Gd-Cd-Al compound Gd<sub>6</sub>Cd<sub>22</sub>Al in Fm-3m; PBE+U; length of lattice vector a 14.05 Å
HfTiSi2C4 in P3m1, +3% biaxial strain in the (0001) plane, other dimensions held; GW (G₀W₀@PBE); calculated VBM–CBM gap 1.6 eV